Computed values

At the DFT (PBE) level, Sc<sub>3</sub>In<sub>2</sub>AlN<sub>6</sub> in C2/m (+3% biaxial strain in the (001) plane, other dimensions held) shows a m<sub>h</sub>* (harmonic average over directions) of 0.612 m_e, a strain energy of 26.78 meV per atom and an avg. in-plane stress (+ = tension) of 11.77 GPa.
At the WC level, ZnSiP2 in I-42d (on the lattice of ZnGeP2) shows a m<sub>h</sub>* (harmonic average over directions) of 0.255 m_e. Experimentally, unstrained ZnSiP2 (I-42d) has a hole mass of 0.4 m_e (300 K, Hall effect).
At the DFT (PBE) level, SrLaZnTaO<sub>6</sub> in F-43m (remark: doubtful) shows a m<sub>h</sub>* (harmonic average over directions) of 0.724 m_e.
According to DFT (PBEsol), ferroelectric orthorhombic ZrO<sub>2</sub> (-1% biaxial strain in the (001) plane) has a m<sub>h</sub>* (harmonic average over directions) of 2.041 m_e, a strain energy of 3.185 meV per atom and an avg. in-plane stress (+ = tension) of -4.617 GPa.